| compound | space group | system | theory | remark | substitution energy E_sub [eV] |
|---|---|---|---|---|---|
| ZrNi₄Ga | F4̄3m, #216 | Pb-for-Ga substitution, 1 out of 4 | optB88-vdW | doubtful: it includes the strain energy of another functional's geometry | 1.35 |
| zinc-blende indium monoarsenide | - | W-for-In substitution, 1 out of 16 | r2SCAN+D3(BJ) | - | 3.42 |
| Ga7P6As | Cm | Ge substituting for P (site 4 of 6), 1 in 12 | r2SCAN+rVV10+SOC | doubtful: it includes the strain energy of another functional's geometry | 1.74 |
| ZrNi₄P₂ | P4₂/mnm, #136 | W-for-Zr substitution, 1 out of 4 | HSE06 | - | 3.42 |
| IrRhNiAl₃ | P3m1, #156 | Si-for-Al substitution (next to 3 Ir, 2 Ni and 3 Rh), 1 out of 18 | HSE06 | - | 0.88 |
| NiCo₂Se₄ | I4₁/amd, #141 | Sb-for-Se substitution, 1 out of 16 | r2SCAN+rVV10+SOC | doubtful: it includes the strain energy of another functional's geometry | 0.96 |
| Ta3AlC2 | P63/mmc | Bi substituting for Al, 1 in 8 | SCAN+rVV10 | doubtful: it includes the strain energy of another functional's geometry | 2.52 |
| In₄AlPSb₄ | Cm, #8 | Sn-for-In substitution (site 2 of 4), 1 out of 12 | SevenNet-0 (machine-learned potential) | - | 0.34 |
| chalcopyrite zinc silicon diarsenide | - | Sb-for-As substitution, 1 out of 16 | PBEsol | - | 0.67 |
| TaFeSi | Pnma | Mo substituting for Ta, 1 in 8 | PBEsol | - | 0.57 |
| HfPd3Al2 | P-3m1 | Au substituting for Pd (next to 7 Al, 1 Hf and 6 Pd), 1 in 18 | SevenNet-0 (machine-learned potential) | - | 0.75 |
| ZrTi₂TaN₄ | P2/m, #10 | C-for-N substitution (next to 2 Ta, 3 Ti and 1 Zr), 1 out of 16 | HSE06 | - | 0.79 |
| Ga₆AlAs₄Sb₃ | P1, #1 | Sn-for-As substitution (site 2 of 4), 1 out of 8 | PBEsol | - | 1.08 |
| Sr₂PdNiAs₄ | Pm, #6 | Cu-for-Pd substitution, 1 out of 4 | SevenNet-0 (machine-learned potential) | - | 0.75 |
| YZrAs | P4/nmm, #129 | P-for-As substitution, 1 out of 8 | LDA | doubtful: it includes the strain energy of another functional's geometry | -0.19 |
| β-distrontium silicate | P2₁/c, #14 | Ba-for-Sr substitution (8-fold site), 1 out of 8 | r2SCAN | - | 0.43 |